* Lu-doped InGaZnO4 (R3m, 25% of Zn sites substituted, 3.1×10²¹ cm⁻³), layered Ga/Zn ordering, periodically repeated neutral impurities, r2SCAN lattice of the pure host crystal, spin-orbit coupling not included: HSE06 on r2SCAN geometries (remark: not checked against measurements) doping-induced conduction band edge shift (aligned at the host cores) -0.294 eV, unfolded spectral weight of the conduction band minimum 98 %, Lu-projected weight of the conduction-band edge 3.1 %
* Se-doped InGaZnO4 (R3m, 6.25% of O sites substituted, 3.1×10²¹ cm⁻³), crystal with Ga and Zn in separate layers, periodic array of neutral dopants, site beside 1 Ga and 3 Zn, at the undoped r2SCAN lattice, site symmetry 3m, no spin-orbit coupling: HSE06 on r2SCAN geometries (remark: not checked against measurements; another form is close in energy, and other methods may prefer it) doping-induced conduction band edge shift (aligned at the host cores) 0.118 eV, unfolded spectral weight of the conduction band minimum 92 %, Se-projected weight of the conduction-band edge 2.6 %
* 4H polytype of SiC (P6₃mc) in which germanium occupies 1.56% of the carbon sites (7.6×10²⁰ dopants per cm³), charge-neutral periodic doping, quasicubic site bonded to 4 silicon atoms, cell fixed to the undoped r2SCAN lattice, dopant site symmetry 3m, no spin-orbit interaction: HSE06 on r2SCAN geometries (remark: not checked against measurements; another form is close in energy, and other methods may prefer it) doping-induced conduction band edge shift (aligned at the host cores) -0.024 eV, unfolded spectral weight of the conduction band minimum 79 %, Ge-projected weight of the conduction-band edge 1.1 %
* β-Ga2O3 (C2/m) with I on 2.78% of the O sites (1.6×10²¹ cm⁻³), periodic array of neutral dopants, site beside 3 Ga (1 of them tetrahedral), at the undoped r2SCAN lattice, no spin-orbit coupling: r²SCAN (remark: not checked against measurements; forms that distort the whole host were lower) doping-induced conduction band edge shift (aligned at the host cores) 0.032 eV, unfolded spectral weight of the conduction band minimum 92 %, I-projected weight of the conduction-band edge 1.5 %
* Hf-doped InGaZnO4 (R3m, 25% of Zn sites substituted, 3.1×10²¹ cm⁻³), layered Ga/Zn ordering, periodically repeated neutral impurities, r2SCAN lattice of the pure host crystal, spin-orbit coupling not included: r²SCAN (remark: not checked against measurements) doping-induced conduction band edge shift (aligned at the host cores) -0.164 eV, unfolded spectral weight of the conduction band minimum 98 %, Hf-projected weight of the conduction-band edge 2.1 %
* N-substituted 3C-SiC (F-43m) at a doping level of 1.5×10²¹ atoms/cm³ (3.12% of Si lattice positions), ordered neutral dopants, r2SCAN lattice parameters of the pristine host, site symmetry 3m, spin-orbit coupling neglected: r²SCAN (remark: not checked against measurements) doping-induced conduction band edge shift (aligned at the host cores) 0.122 eV, unfolded spectral weight of the conduction band minimum 89 %, N-projected weight of the conduction-band edge 2.2 %, spin splitting at the bottom of the conduction band (E_minority − E_majority) -0.042 eV
* Ta-doped InGaZnO4 (R3m, 25% of Zn sites substituted, 3.1×10²¹ cm⁻³), Ga and Zn on separate crystal planes, periodically arranged neutral dopants, cell fixed to the undoped r2SCAN one, site point group m, spin-orbit interaction omitted: r²SCAN (remark: not checked against measurements; another form is close in energy, and other methods may prefer it) doping-induced conduction band edge shift (aligned at the host cores) -0.182 eV, unfolded spectral weight of the conduction band minimum 97 %, Ta-projected weight of the conduction-band edge 2.2 %, spin splitting at the bottom of the conduction band (E_minority − E_majority) 0.073 eV
* Sn-substituted 3C-SiC (F-43m) at a doping level of 1.8×10²¹ atoms/cm³ (3.7% of C lattice positions), periodically doped with neutral impurities, r2SCAN cell parameters from before doping, excluding SOC: HSE06 on r2SCAN geometries (remark: not checked against measurements) doping-induced conduction band edge shift (aligned at the host cores) -0.049 eV, unfolded spectral weight of the conduction band minimum 93 %, Sn-projected weight of the conduction-band edge 5.2 %
* Ga-substituted 4H-SiC (P63mc, 6.25% of Si atoms replaced, dopant density 3.0×10²¹ cm⁻³), charge-neutral periodic doping, hexagonal site bonded to 4 carbon atoms, cell fixed to the undoped r2SCAN lattice, dopant site symmetry 3m, no spin-orbit interaction: r²SCAN (remark: not checked against measurements; another form is close in energy, and other methods may prefer it; its carriers are neither clearly free nor bound) doping-induced conduction band edge shift (aligned at the host cores) 0.208 eV, unfolded spectral weight of the conduction band minimum 96 %, Ga-projected weight of the conduction-band edge 2.6 %
* Ga-substituted 3C-SiC (F-43m) at a doping level of 1.5×10²¹ atoms/cm³ (3.12% of C lattice positions), periodically doped with neutral impurities, r2SCAN cell parameters from before doping, excluding SOC: r²SCAN (remark: not checked against measurements) doping-induced conduction band edge shift (aligned at the host cores) 0.042 eV, unfolded spectral weight of the conduction band minimum 96 %, Ga-projected weight of the conduction-band edge 3.1 %, spin splitting at the bottom of the conduction band (E_minority − E_majority) 0.016 eV
* SnO2 (P42/mnm) heavily doped with S to 1.1×10²¹ cm⁻³ (2.08% substitution of O), periodic array of neutral dopants, at the undoped r2SCAN lattice, site symmetry m, no spin-orbit coupling: TASK on r2SCAN geometries (remark: not checked against measurements; another form is close in energy, and other methods may prefer it) doping-induced conduction band edge shift (aligned at the host cores) 0.104 eV, unfolded spectral weight of the conduction band minimum 98 %, S-projected weight of the conduction-band edge 1.5 %
* Zr-doped InGaZnO4 (R3m, 25% of Zn sites substituted, 3.1×10²¹ cm⁻³), layered Ga/Zn ordering, periodically repeated neutral impurities, r2SCAN lattice of the pure host crystal, spin-orbit coupling not included: LAK on r2SCAN geometries (remark: not checked against measurements) doping-induced conduction band edge shift (aligned at the host cores) -0.082 eV, unfolded spectral weight of the conduction band minimum 95 %, Zr-projected weight of the conduction-band edge 1.5 %